| Crystal | System | Functional | Remark | Result |
|---|---|---|---|---|
| CF<sub>4</sub> on the bare In<sub>0.5</sub>Ga<sub>0.5</sub>As(110) surface | not dissociated, surface concentration 0.69E14 cm-2 | r2SCAN+rVV10 | this method missed its lab check; the alloy is an ordered stand-in | adsorption energy (negative if bound) -0.24 eV |
| HNMe2 adsorbed on bare tetragonal SrTiO3(001), SrO-ended | not dissociated, surface concentration 0.83E14 cm-2 | ωB97M-V//r2SCAN+rVV10 | the real surface's reconstruction is left out | adsorption energy (negative if bound) -0.85 eV |
| adsorbed H<sub>2</sub> on Mo(321) with preadsorbed CH<sub>2</sub>CHCH<sub>2</sub> at 2.7 per nm² | slab cell with a surface area of 1.11 nm² | rev-vdW-DF2 | this method missed its lab check on clean surfaces | adsorption energy E<sub>ads</sub> (negative = bound) -0.22 eV |
| AlMe2(OiPr) adsorbed on fluorinated rutile TiO2(110), with 5.2 terminal F and 5.2 bridging F per nm² | not dissociated, surface concentration 0.87E14 cm-2 | rev-vdW-DF2//r2SCAN+rVV10 | not checked against measurements; depends on the slab's thickness; counts from the monomer, though the vapour can be largely dimers; the surface is metastable, as it has a lower form; at best metastable, as a reacted form is lower in r2SCAN+rVV10; a bond of the surface opens | adsorption energy (negative if bound) -1.43 eV |
| H<sub>2</sub>O(ads) on Ru(0001) at a preadsorbed 1,5-COD coverage of 1.3 nm⁻² | 1.59 nm² cell, cod: 1,5-cyclooctadiene | optB88-vdW//rev-vdW-DF2 | the same calculation in rev-vdW-DF2 missed its lab check on clean surfaces | adsorption energy E<sub>ads</sub> (negative = bound) -0.51 eV |
| Ni(Me-amd)2 adsorbed on Al-terminated NiAl(100) | Me-amd: N,N'-dimethylacetamidinate | optB88-vdW//rev-vdW-DF2 | the same calculation in rev-vdW-DF2 missed its lab check; some starts fell apart, so it may be short-lived | adsorption energy E<sub>ads</sub> (negative = bound) -6.45 eV; E<sub>form</sub> using solid Ni and CH<sub>4</sub>, NH<sub>3</sub> and H<sub>2</sub> gases as references 3.76 eV |
| EtCpH* on Rh(100) | EtCpH: 1-ethylcyclopentadiene | RPBE//rev-vdW-DF2 | the same calculation in rev-vdW-DF2 missed its lab check | adsorption energy E<sub>ads</sub> (negative = bound) -0.78 eV; formation energy referenced to gas-phase CH<sub>4</sub> and H<sub>2</sub> 7.17 eV |
| Zr(NMe2)4 adsorbed on amorphous HfO2 with 6.7 F per nm² | not dissociated, surface concentration 0.84E14 cm-2 | RPBE-D3//r2SCAN+rVV10 | not checked against measurements; one small patch, and a learned potential made the glass; the surface is metastable, as it has a lower form | adsorption energy (negative if bound) -2.36 eV |
| Sc(Me-amd)3 adsorbed on Al/Sc-terminated Al3Sc(111) precovered with 3.4 C2H5 per nm² | 2.03 nm² cell, Me-amd: N,N'-dimethylacetamidinate | RPBE//rev-vdW-DF2 | the same calculation in rev-vdW-DF2 missed its lab check on clean surfaces | adsorption energy E<sub>ads</sub> (negative = bound) 2.59 eV; coverage-induced change in adsorption energy from the clean surface (positive if weaker) 2.35 eV |
| TiBr4 adsorbed on Si-terminated C54-TiSi2(111) precovered with 8.8 CH3 per nm² | 1.36 nm² cell | optB88-vdW//rev-vdW-DF2 | the same calculation in rev-vdW-DF2 missed its lab check on clean surfaces; the surface itself rearranges; may include a further rebuilding of the surface | adsorption energy E<sub>ads</sub> (negative = bound) -0.68 eV |
| atomic Br adsorbed on Si-terminated Mo3Si(110) precovered with 7.4 Br per nm² | 1.35 nm² cell | rev-vdW-DF2 | this method missed its lab check on clean surfaces | adsorption energy E<sub>ads</sub> (negative = bound) -1.88 eV; coverage-induced change in adsorption energy from the clean surface (positive if weaker) 1.06 eV |
| atomic I adsorbed on Ni/Si-terminated NiSi(111) precovered with 1.9 dmap per nm² | 1.54 nm² cell, dmap: 1-dimethylamino-2-propoxide | rev-vdW-DF2 | this method missed its lab check on clean surfaces; the layer has a lower arrangement that the search missed | adsorption energy E<sub>ads</sub> (negative = bound) -2.95 eV |
| ZrCp(NMe2)3 adsorbed on fluorinated bixbyite Y2O3(111), with 3.1 bridging F per nm² | not dissociated, surface concentration 0.52E14 cm-2 | ωB97M-V//r2SCAN+rVV10 | not checked against measurements | adsorption energy (negative if bound) -2.26 eV |
| HNMe2 adsorbed on bare 4H-SiC(11-20) | not dissociated, surface concentration 0.93E14 cm-2 | rev-vdW-DF2//r2SCAN+rVV10 | the same calculation in r2SCAN+rVV10 missed its lab check | adsorption energy (negative if bound) -2.20 eV |
| Si2H6 adsorbed on Si-terminated NiSi2(111) precovered with 7.8 CO per nm² | 1.15 nm² cell | r2SCAN+rVV10//rev-vdW-DF2 | the same calculation in rev-vdW-DF2 missed its lab check on clean surfaces; the surface itself rearranges; the layer rearranges into a lower form than its reference; the layer has a lower arrangement that the search missed; the layer is metastable | adsorption energy E<sub>ads</sub> (negative = bound) -0.50 eV; coverage-induced change in adsorption energy from the clean surface (positive if weaker) -0.15 eV |
| adsorbed WCl<sub>5</sub> on Si(110):H with every surface Si site bearing one H | not dissociated, surface concentration 0.80E14 cm-2 | RPBE-D3//r2SCAN+rVV10 | not checked against measurements | adsorption energy (negative if bound) -0.48 eV |